Simulation summary

Crystal	Space group	Method	Volume [Å³/atom]
NH4PbF3	R3c	optB86b-vdW	11.6
magnesium aluminum titanium oxide (Mg7AlTi16O32)	P-43m	r2SCAN	10.8
Ge5As5P24	P-1	r2SCAN+rVV10	21.6
ScGeSe3	P-31m	r2SCAN+rVV10	25.0
Cu3SeS2	I-4m2	r2SCAN	18.1
tin iodide (SnI2)	P4_2/mnm	r2SCAN	44.4
mercury tin arsenide (HgSnAs2)	I-42d	r2SCAN+rVV10	28.1
YMgIn3SnN6	P21	r2SCAN	15.4